A neutral oxygen-site vacancy (VO) in monoclinic CaLaGaHfO₆ (Pc) was studied in DFT (r2SCAN), where its vacancy-induced change in total magnetic moment equals 0.00 μB. Within DFT (r2SCAN), a neutral nitrogen-site vacancy (VN) in orthorhombic MnMoN₂ (Pbcm) is found to have a vacancy-induced change in total magnetic moment of 1 μB. A neutral nitrogen-site vacancy (VN) in monoclinic MgSc₄ZrN₆ (C2/m) was studied in DFT (r2SCAN), where its vacancy-induced change in total magnetic moment equals 0.00 μB. Within DFT (r2SCAN), a neutral oxygen-site vacancy (v_O) in monoclinic Ag₁₁V₁₂O₃₆ (C2) is found to have a vacancy-induced change in total magnetic moment of 0.75 μB. Within DFT (r2SCAN), a neutral O vacancy in AgTaO3 (R-3) is found to have a vacancy-induced change in total magnetic moment of 0.00 μB. A neutral O vacancy in CdMnSiO5 (C2/c) was studied in DFT (r2SCAN), where its vacancy-induced change in total magnetic moment equals 0.00 μB. A neutral V vacancy in Li2Al2VO5 (P-1) was studied in DFT (r2SCAN), where its vacancy-induced change in total magnetic moment equals 1 μB. A neutral copper-site vacancy (VCu) in rhombohedral Na₃Cu₃P₂ (R3̄m) was studied in DFT (r2SCAN), where its vacancy-induced change in total magnetic moment equals 0.64 μB. A neutral Te vacancy in Li6GeTe (I41/amd) was studied in r2SCAN+rVV10, where its vacancy-induced change in total magnetic moment equals 0.00 μB. A neutral oxygen-site vacancy (VO) in monoclinic Ca₆Sc₁₅Th₂HfO₃₂ (Pm) was studied in DFT (r2SCAN), where its vacancy-induced change in total magnetic moment equals 1.45 μB. Within DFT (r2SCAN), a neutral oxygen-site vacancy (VO) in tetragonal TaNb₂₉O₃₁ (P4) is found to have a vacancy-induced change in total magnetic moment of 0.00 μB. A neutral iron-site vacancy (VFe) in cubic Rh₂FeAl (Fm3̄m) was studied in DFT (r2SCAN), where its vacancy-induced change in total magnetic moment equals -3.33 μB.